First-principles data

Task: estimate the LAK on r²SCAN geometries result for an O atom (bonded to 1 Ga and 2 Zn; 3.72 Å from the defect) at an O vacancy holding two H (charge +2; as one H on metal and a hydroxyl; the missing O was bonded to 2 In and 1 Ga; nearest metals Ga at 1.8 Å, In at 2.4 Å, Zn at 2.9 Å, In at 3.0 Å and In at 3.7 Å) in InGaZnO4 quenched into the amorphous state at 270 K ps⁻¹ (remark: such values missed their lab check; a learned potential made the glass).
Answer: ¹⁷O quadrupolar coupling constant C_Q 3.65 MHz